Computed values

orthorhombic K2NiMnS4 (Fddd, no. 70) was studied in r2SCAN + spin-orbit coupling, where its orbital magnetic moment of manganese with spins along the b axis equals 0.004 μB, its orbital moment of Ni for a-axis magnetisation equals 0.076 μB and its orbital moment of Mn for a-axis magnetisation equals 0.006 μB.